DFT-PBEsol gives the band of the rock of CH3 bonded to Si (mixed with the symmetric Si-O stretch of O bonded to two Si; the highest in wavenumber of 3 such; 2 modes per cell) at the reacting site after the step O-H* + O-SiMe2(NMe2)* → (O)2SiMe2* + HNMe2 (earlier: SiMe2(NMe2)2 binds at O-H and loses NMe2 as HNMe2) on amorphous SiO2 surface carrying 4.1 × 10¹⁴ OH/cm² (cell area 1.5 nm²) (remark: not checked against measurements; one small patch, and a learned potential made the glass; the product may have lower forms; rough, from few k-points) an infrared intensity per cell, sum of the two in-plane polarizations of 240 km/mol.